DFT results

PuRb<sub>2</sub>Te<sub>4</sub>Y [P2/m] was studied in r2SCAN+rVV10 shifted to the HSE06 gap, where its computed onset above band gap equals 0.54 eV, its onset of direct absorption at 10 per μm equals 3.15 eV, its direct absorption at 589 nm equals 0.41 per μm and its efficiency of an ideal solar cell 0.5 μm thick by direct absorption equals 13.0 %.